Computed values

Q: What does r2SCAN give for W2B (tungsten hemiboride) (I41/amd) (along: 0 0 1)?
A: The ideal tensile strength along c is 22.7 GPa and the tensile strain at the peak stress is 8 %.

Q: What does r2SCAN give for ScV2Re3C4 (P63/mmc) (along: 0 0 1)?
A: The ideal tensile strength along c is 58.4 GPa and the tensile strain at the peak stress is 15 %.